Ti at the Mo/TaN coincidence phase boundary, (110) plane of Mo against the N-terminated (0001) plane of WC-type TaN, most stable site, one solute atom per 1.05 nm², matched at 15:14 surface cells, rotated by 0.4°, TaN strained by 1.4% and -0.7%; DFT-r2SCAN (remark: an idealized interface, with no sites tried inside the TaN); d_min(Ti-N) at the Ti solute 2.10 Å; d_min(Ti-Mo) at the Ti solute 2.68 Å; d_min(Ti-Ta) at the Ti solute 2.77 Å; Bader charge on the Ti solute atom 1.52 e; Ti solute Voronoi volume 13.8 Å³
Ti at the Rh(111)/β-Si₃N₄(0001) coincidence interface, most stable site, one solute atom per 1.56 nm², matched at 25:3 surface cells, rotated by 30°, Si3N4 strained by 2% and 2%; DFT-r2SCAN (remark: an idealized interface, with no sites tried inside the Si3N4); d_min(Ti-N) at the Ti solute 1.99 Å; d_min(Ti-Rh) at the Ti solute 2.65 Å; Bader charge on the Ti solute atom 1.66 e; Ti solute Voronoi volume 14.3 Å³